Formula, Space group, Theory, Remark, Result
cubic FeRh(100) deposited on cubic CaO(100), -, r2SCAN+rVV10 with HSE06 band edges, this method failed a lab check: a barrier's change between two metals on one substrate, electron Schottky barrier 2.48 eV; hole Schottky barrier 2.83 eV
orthorhombic GeSe(100) deposited on orthorhombic MgB4(100), -, r2SCAN+rVV10, -, interface separation energy 0.688 J m⁻²; minimum distance across the interface d_min 2.35 Å
cubic CsPbCl3(110) deposited on cubic InP(110), -, r2SCAN+rVV10, -, interface separation energy 0.455 J m⁻²; minimum distance across the interface d_min 2.54 Å; interface dipole -0.602 eV
β-Al0.5Ga1.5O3/β-AlGaO3 on β-Al1.25Ga0.75O3(−201), -, a dielectric-dependent hybrid with spin–orbit coupling, -, conduction-band edge of β-AlGaO3 above that of β-Al0.5Ga1.5O3 0.525 eV; calculated band gap Eg of β-Al0.5Ga1.5O3 5.70 eV; calculated band gap Eg of β-AlGaO3 6.39 eV
Mg4Te3Se, P-4m2, HSE, -, calculated smallest direct gap 3.06 eV; calculated fundamental gap including spin–orbit effects 2.78 eV
Pm-3m HoRh(100) on Cmc21 SrBi2Ta2O9(100), -, r2SCAN+rVV10, this method failed a lab check: work of separation, interface separation energy 3.17 J m⁻²
cubic BaO(100) deposited on cubic GaP(100), -, r2SCAN+rVV10, -, interface separation energy 1.23 J m⁻²; minimum distance across the interface d_min 1.91 Å; interface dipole -3.14 eV
I-42m Zr3GeO8(001) on R-3m GaGeTe(0001), -, r2SCAN+rVV10 with HSE06 band edges, -, valence-band edge of Zr3GeO8 above that of GaGeTe -4.10 eV; conduction-band edge of Zr3GeO8 above that of GaGeTe 0.812 eV
Fm-3m KCl(100) on Pm-3m SrTiO3(100), -, r2SCAN+rVV10, -, interface separation energy 0.380 J m⁻²; minimum distance across the interface d_min 2.67 Å; interface dipole -0.441 eV
Imm2 Cu2SnTe3(010) on Pnna GeAsSe(001), -, r2SCAN+rVV10 with HSE06 band edges, this method failed a lab check: a barrier's change between two metals on one substrate, electron Schottky barrier 0.674 eV; hole Schottky barrier 1.60 eV
hexagonal WC(10-10) deposited on hexagonal CuI(11-20), -, r2SCAN+rVV10, this method failed a lab check: work of separation, interface separation energy 0.977 J m⁻²
Bi(0001)/SrHfO3(001) interface, -, r2SCAN+rVV10, -, interfacial separation 2.42 Å